## La$_2$Co$_{17}$ in #166, transition: Curie
PBE force theorem, mean field results
Curie temperature T$_C$ in the mean-field approximation (force theorem): 1505 K

## Co$_3$Ni in #194, transition: Curie
PBE force theorem, mean field results
Curie temperature T$_C$ in the mean-field approximation (force theorem): 1676 K

## Fe$_7$P in #229, transition: Curie
PBE force theorem, mean field results
Curie temperature T$_C$ in the mean-field approximation (force theorem): 1548 K

## Co$_4$Se$_3$S$_5$ in #146, transition: Curie
PBE force theorem, mean field results
Curie temperature T$_C$ in the mean-field approximation (force theorem): 360 K

## MnRhGe in #46, transition: Curie
PBE force theorem, mean field results
Curie temperature T$_C$ in the mean-field approximation (force theorem): 802 K

## Cu2MnIn in Fm-3m, transition: Curie
PBE force theorem, mean field results
Curie temperature T$_C$ in the mean-field approximation (force theorem): 713 K

## double perovskite Ca$_2$FeOsO$_6$, transition: Curie
PBE force theorem, mean field results
Curie temperature T$_C$ in the mean-field approximation (force theorem): 815 K

## cubic Laves phase HfFe$_2$, transition: Curie
PBE force theorem, mean field results
Curie temperature T$_C$ in the mean-field approximation (force theorem): 1359 K

## Mn$_4$Ni$_3$CuAs$_4$ in #215, transition: Curie
PBE force theorem, mean field results
Curie temperature T$_C$ in the mean-field approximation (force theorem): 772 K

## Cr$_3$IrO$_6$F$_2$ in #65, transition: Curie
PBE force theorem, mean field results
Curie temperature T$_C$ in the mean-field approximation (force theorem): 180 K

## Y$_2$Fe$_6$Co$_9$Al$_2$ in #166, transition: Curie
PBE force theorem, mean field results
Curie temperature T$_C$ in the mean-field approximation (force theorem): 1392 K

## NaCr$_5$Se$_8$ in #12, transition: Curie
PBE force theorem, mean field results
Curie temperature T$_C$ in the mean-field approximation (force theorem): 329 K

## Co6Rh in R-3, transition: Curie
PBE force theorem, mean field results
Curie temperature T$_C$ in the mean-field approximation (force theorem): 1518 K

## MnNi$_2$Pt in #123, transition: Curie
PBE force theorem, mean field results
Curie temperature T$_C$ in the mean-field approximation (force theorem): 877 K

## Heusler Ni2MnSn in Fm-3m, transition: Curie
PBE force theorem, mean field results
Curie temperature T$_C$ in the mean-field approximation (force theorem): 420 K

## CaFeO$_3$ in #62, transition: Curie
PBE force theorem, mean field results
Curie temperature T$_C$ in the mean-field approximation (force theorem): 698 K